compound	symmetry	case	theory	remark	mean phonon-defect scattering rate (1.5 THz) [ns⁻¹]	mean phonon-defect scattering rate (2 THz) [ns⁻¹]	mean phonon-defect scattering rate (3 THz) [ns⁻¹]	mean phonon-defect scattering rate (4 THz) [ns⁻¹]	mean phonon-defect scattering rate (6 THz) [ns⁻¹]	mean phonon-defect scattering rate (8 THz) [ns⁻¹]
rutile SnO2	P42/mnm	Mn on Sn's site, neutral, 3 unpaired electrons, 1e20 defects/cm³	PBEsol (partly with r2SCAN force constants) + T-matrix and Boltzmann transport	the same calculation in r2SCAN missed its lab check; leaves out scattering by the defect's spin or reorientation	0.47	1.8	22	38	53	96